DFT results

Q: What does LAK on r2SCAN geometries give for a Ga atom (with a share of the trapped electrons; neighbours O at 1.82, 1.91 and 2.03 Å; nearest metal Zn at 2.49 Å; 2.35 Å from the defect) at an O vacancy (charge 0; the missing O was bonded to 2 Ga and 1 Zn; nearest metals Ga at 2.1 Å, Ga at 2.4 Å, Zn at 2.6 Å, In at 3.6 Å and In at 3.6 Å) in amorphous InGaZnO4 of low density (4.75 g/cm³) (remark: such values missed their lab check; a learned potential made the glass)?
A: The C_Q(⁷¹Ga) is -27.6 MHz and the quadrupolar asymmetry parameter η_Q is 0.64.